DFT results

When a Cu substitutional on Co (Cu(Co)) in tetragonal Al5Co [I4/mcm, tetragonal] (1/4 substitution) is calculated with PBEsol, the lattice constant a is 6.202 angstrom, the c-axis lattice parameter is 9.645 angstrom, the average distance from the dopant site to its 10 nearest neighbors is 2.584 angstrom and the volume change per atom is 1.391 %.

When a (110)-oriented surface of tetragonal Co2WTi3 [P4/mmm, tetragonal] (8.6-Å-thick slab) is calculated with PBEsol, the electronic DOS in a window of about ±0.2 eV centered on the Fermi energy is 1.061 states/eV per atom.

When CaTlInPbBr6 [R3] is calculated with SevenNet-0 (machine-learned potential), the E_f is -1.32 eV per atom.

We ran r2SCAN on LaCo2P2 [P4/nmm] and found that its E_f is -0.95 eV per atom.

We ran rVV10 on a neutral Sb vacancy defect (Vac(Sb)) (next to 2 Se and 4 Te) in a sheet of Sb2SeTe2 (20 atoms/cell) (remark: doubtful) and found that its vacuum work function is 5.04 eV.

When a Pb substitutional on Sn (Pb(Sn)) in monoclinic SnSrGeO5 [C2/c, monoclinic] (1/4 substitution) is calculated with r2SCAN, the ΔE_sub is 2.79 eV.

When a thin film exposing the (10-10) face of EuMg2 (~11 Å thick, outermost Eu replaced by Sr) is calculated with BEEF-vdW, the vacuum work function is 3.01 eV.

We ran r²SCAN+D3(BJ) on a Ge substitutional on Ta (Ge(Ta)) in 2H-tantalum(IV) selenide (1/8 substitution) (remark: doubtful: the cells may differ in a second way, such as a distortion that only some of them made, so their differences needn't come from the stated change) and found that its electronic DOS in a window of about ±0.4 eV centered on the Fermi energy is 0.561 states/eV per atom.

We ran r²SCAN+rVV10 on a Sn substitutional on Al (Sn(Al)) in beta-Mn-type Al2Mo3C (1/16 substitution) (remark: doubtful: the cells may differ in a second way, such as a distortion that only some of them made, so their differences needn't come from the stated change) and found that its electronic DOS in a window of about ±0.4 eV centered on the Fermi energy is 0.608 states/eV per atom.

When a neutral Y vacancy defect (Vac(Y)) in tetragonal Rh4YLaSi4 [P4/mmm, tetragonal] (40 atoms/cell) is calculated with HSE12s, the electronic DOS in a window of about ±0.4 eV centered on the Fermi energy is 0.325 states/eV per atom.

We ran r2SCAN on a (101)-oriented surface of tetragonal Ga5PdRh4 [P4/mmm, tetragonal] (11.6-Å-thick slab) and found that its electronic DOS in a window of about ±0.2 eV centered on the Fermi energy is 0.454 states/eV per atom.

When rhombohedral AlGa2Pt4Y [R-3m, rhombohedral] is calculated with r2SCAN, the electronic DOS in a window of about ±0.4 eV centered on the Fermi energy is 0.257 states/eV per atom.

When C40 tantalum disilicide [P6_422, hexagonal] is calculated with HSE06, the electronic DOS in a window of about ±0.4 eV centered on the Fermi energy is 0.239 states/eV per atom.

We ran r2SCAN on a neutral Al vacancy defect (Vac(Al)) (site 1 of 2) in monoclinic AlGa2P3 [Cm, monoclinic] (36 atoms/cell) and found that its mean outward relaxation of the nearest neighbours around the defect is -0.024 angstrom and its largest atomic shift in the host crystal is 0.036 angstrom.

When tetragonal Ir3CrLa2P4 [P-4m2, tetragonal] is calculated with r2SCAN (remark: not the ground state), the electronic DOS in a window of about ±0.4 eV centered on the Fermi energy is 0.349 states/eV per atom, the spin polarization around the Fermi energy is 6.73 % and the largest atomic spin magnetic moment is 3.025 μB.

We ran MACE-MPA-0 (machine-learned potential) on monoclinic Fe5O8 [C2/m, monoclinic] and found that its compression modulus is 149 GPa.

We ran PET-OMat-S (machine-learned potential) on a Pt substitutional on Pd (Pt(Pd)) (next to 4 In, 6 Pd and 4 Zn) in tetragonal In2ZnPd3 [P4/mmm, tetragonal] (1/12 substitution) and found that its ΔE_sub is 0.07 eV.

We ran PBEsol on a (001)-oriented surface of monoclinic NiPt3W [C2/c, monoclinic] (8.8-Å-thick slab) and found that its electronic DOS in a window of about ±0.2 eV centered on the Fermi energy is 0.922 states/eV per atom.

When neutral antisite Al on the Mo sublattice (Al(Mo)) in tetragonal Al4Ir5Mo [P4/mmm, tetragonal] (40 atoms/cell) is calculated with r2SCAN, the mean outward relaxation of the nearest neighbours around the defect is -0.004 angstrom and the largest atomic shift in the host crystal is 0.033 angstrom.

We ran PBEsol on a two-dimensional crystal of Sb4Se3Te3 (remark: doubtful) and found that its E_vac − E_VBM is 5.13 eV.

We ran LDA on a neutral Ag vacancy defect (Vac(Ag)) (site 1 of 2) in tetragonal ZnAg3Au12 [P4/mmm, tetragonal] (32-atom cell, chemical potentials of the pure elements) (remark: doubtful: it includes the strain energy of another functional's geometry) and found that its formation energy is 1.52 eV.

We ran BEEF-vdW on a (100)-oriented surface of tetragonal Zn2Rh5Ti [I4/mmm, tetragonal] (9.8-Å-thick slab) (remark: doubtful: it includes the strain energy of another functional's geometry) and found that its surface energy σ is 1.95 J m-2.

When RhCo3 [P4/mmm] is calculated with PBEsol+DMFT, the largest paramagnetic-state d-shell local moment at long times is 0.794 μB, the largest instantaneous d-shell moment m_inst is 1.646 μB and the effective mass enhancement is 2.173.

We ran r2SCAN on a P substitutional on Se (P(Se)) (next to 1 Mn and 2 Pt) in a sheet of Pt2MnSe6 (1/18 substitution) (remark: doubtful) and found that its E_vac − E_VBM is 5.63 eV.

When a (110)-oriented surface of cubic nickel digermanide [Fm-3m, cubic] (10.0-Å-thick slab) is calculated with r2SCAN, the vacuum work function is 4.73 eV.

When a (100)-oriented surface of orthorhombic Pb2SeTe [Pmmn, orthorhombic] (8.8-Å-thick slab) is calculated with HSE06, the CBM depth below vacuum is 3.59 eV.

When As substituting for Ru in Ru2Al3 [I4/mmm] (25% As) is calculated with r2SCAN, the lattice constant a is 3.151 angstrom, the c-axis lattice parameter is 14.50 angstrom, the average distance from the dopant site to its 14 nearest neighbors is 2.900 angstrom and the volume change per atom is 6.288 %.

When a two-dimensional crystal of SnPdSe3 is calculated with r²SCAN+D3(BJ), the vacuum work function is 5.24 eV.

We ran PBEsol on tetragonal PdYBC [P4/nmm, tetragonal] and found that its average volume per atom is 13.3 Å^3/atom.

We ran PBEsol on the (010) surface of Au2AgIn2 [Pmmn] (9.3 Å film) (remark: doubtful) and found that its electronic DOS in a window of about ±0.2 eV centered on the Fermi energy is 0.274 states/eV per atom.

When a Bi substitutional on Ti (Bi(Ti)) (site 2 of 3) in trigonal Ga6Ti10N [P-31m, trigonal] (1/20 substitution) is calculated with PBEsol, the ΔE_sub is 1.91 eV.

When Ta5Fe [P4/mmm] is calculated with r2SCAN, the electronic DOS in a window of about ±0.2 eV centered on the Fermi energy is 0.823 states/eV per atom, the spin polarization around the Fermi energy is 6.84 % and the largest atomic spin magnetic moment is 1.578 μB.